Computed values

r2SCAN+D3(BJ)-ATM gives alpha-RbN3 in I4/mcm a ΔEf of -0.23 eV/atom. Experimentally, it has a formation enthalpy of -0.42 kJ/mol (298 K).
PBEsol gives Sr3S2Se in P-3m1 a ΔEf of -2.16 eV/atom.
PBEsol gives hexagonal Hf4AgGaN2 in No. 187 a ΔEf of -1.09 eV/atom.
AM05 predicts that trigonal Sr2SnSe3 in No. 164 has a ΔEf of -1.47 eV/atom.
N12 gives trigonal In3BP3Sb in No. 156 a ΔEf of 0.26 eV/atom.
PBEsol gives orthorhombic Pd2Cd5Au in No. 65 a ΔEf of -0.26 eV/atom.
PBEsol predicts that Ti2TaCN2 in Imm2 has a ΔEf of -1.45 eV/atom.
r2SCAN+D3(BJ) predicts that rhombohedral ScSb3SeTe5 in No. 160 has a ΔEf of -0.50 eV/atom.
optB88-vdW gives monoclinic SrLa2O4 in No. 12 (remark: doubtful: it includes the strain energy of another functional's geometry) a ΔEf of -3.42 eV/atom.
PBEsol predicts that tetragonal Al2STe2 in No. 109 has a ΔEf of -0.52 eV/atom.
PBEsol predicts that TiTaAl2 in Cmmm has a ΔEf of -0.33 eV/atom.
MACE-MPA-0 (machine-learned potential) gives Cd3Au3Ag2 in C2/m a ΔEf of -0.13 eV/atom.